First-principles data

At the r²SCAN level, lead-doped R3m InGaZnO₄ with a dopant concentration of 3.1×10²¹ cm⁻³ (25% of the zinc sites) (non-SOC calculation, crystal with distinct Ga and Zn layers, ordered array of charge-neutral dopants, local symmetry Cs, undoped lattice constants from r2SCAN) (remark: not checked against measurements; the host is distorted throughout the cell) shows a calculated mean energy of the Pb s level in the gap (above the valence band edge) of 1.64 eV, a calculated bottom of the Pb s level in the gap (above the valence band edge) of 1.29 eV, a calculated top of the Pb s level in the gap (above the valence band edge) of 1.80 eV, a filling of the Pb s level in the gap of 100 % and a share on Pb of the Pb s level in the gap of 29 %.